| Formula | Symmetry | System | Functional | Remark | Result |
|---|---|---|---|---|---|
| potassium lutetium ruthenium hydride (KLuRuH6) | No. 216 | - | PBEsol | without LO-TO splitting | highest phonon wavenumber at q = 0 (without LO–TO splitting) 1802 cm-1 |
| AlBNP | No. 26 | (100)-plane biaxial strain: +3%, cell clamped out of plane | HSE06 | - | calculated lowest direct band-gap energy E_dir 1.800 eV |
| GaB3P4 | No. 8 | - | PBEsol | doubtful: the gap is so narrow that the bands may be inverted | average electron effective mass 0.32 mₑ |
| intermetallic IrPdCuGa | No. 216 | biaxially strained by +1% in the (001) plane | HSE06 | - | electronic density of states near the Fermi level (within about 0.2 eV) 0.248 states/eV per atom; mean Fermi velocity ⟨v_F⟩ 7.687 10⁵ m/s; strain-induced change in total energy 1.768 meV atom⁻¹; ⟨σ_∥⟩ (tension positive) 2.201 GPa |
| Rb2SeBr4 | No. 139 | (110)-plane biaxial strain: +2%, cell clamped out of plane | SG4 | without LO-TO splitting | highest phonon wavenumber at q = 0 (without LO–TO splitting) 182 cm-1 |
| intermetallic Y2Ni2Ga | No. 71 | biaxially strained by -1.5% in the (001) plane | r2SCAN | - | distance from Ni to its farthest first-shell neighbor 2.924 Å; relative change in the (001) interplanar spacing 1.875 % |
| CsRbO2Cl | No. 8 | - | PBEsol | without LO-TO splitting | highest phonon wavenumber at q = 0 (without LO–TO splitting) 1184 cm-1 |
| PbZn3Se3Te | No. 156 | in the unit cell of CdZn3Se3Te | HISS | - | calculated lowest direct band-gap energy E_dir 1.809 eV |
| intermetallic Rb2CuBi | No. 63 | - | r2SCAN | doubtful | orientationally averaged effective hole mass (harmonic average) 1.664 mₑ |
| intermetallic PtAu | No. 51 | - | N12 | without LO-TO splitting | highest phonon wavenumber at q = 0 (without LO–TO splitting) 165 cm-1 |
| GeSiC2 | No. 160 | - | r2SCAN | - | polycrystalline shear modulus in the Voigt-Reuss-Hill approximation 180.5 GPa; Young's modulus E in the Hill approximation 419.9 GPa; second-order elastic constant C11 481.2 GPa; second-order elastic constant C12 89.49 GPa; second-order elastic constant C13 53.49 GPa |
| intermetallic WPdCo | No. 63 | - | PBEsol | - | lowest zone-centre optic mode frequency (negative when imaginary) 90.64 cm-1 |